First-principles data

formula & space group & functional & result \\
\hline
ZrGe & Pnma & r2SCAN+rVV10 & particle elongation (Gibbs–Wulff construction) 1.12; equilibrium morphology flatness 1.01; surface area fraction of the dominant form on the equilibrium crystal shape 41 %; area-weighted mean surface energy from the Wulff construction 1.617 J m⁻²; 5 nm particle formation energy -0.657 eV/atom; particle sphericity from the Wulff construction 0.91 \\
rhombohedral PbZr$_4$Se$_8$ & R-3m, No. 166 & r2SCAN+rVV10 & particle elongation (Gibbs–Wulff construction) 1; equilibrium morphology flatness 1.93; surface area fraction of the dominant form on the equilibrium crystal shape 36 %; area-weighted mean surface energy from the Wulff construction 0.45 J m⁻²; 5 nm particle formation energy -1.302 eV/atom \\
tetragonal ordered TaGa$_{1.5}$Al$_{1.5}$ & P-4m2, No. 115 & r2SCAN & particle elongation (Gibbs–Wulff construction) 1.02; equilibrium morphology flatness 1; area-weighted mean surface energy from the Wulff construction 1.68 J m⁻²; 5 nm particle formation energy -0.112 eV/atom; particle sphericity from the Wulff construction 0.94 \\
Lu2GeO5 & C2/c & r2SCAN & particle elongation (Gibbs–Wulff construction) 1.096; equilibrium morphology flatness 1.02; surface area fraction of the dominant form on the equilibrium crystal shape 29 %; area-weighted mean surface energy from the Wulff construction 1.15 J m⁻²; 5 nm particle formation energy -3.011 eV/atom; particle sphericity from the Wulff construction 0.92 \\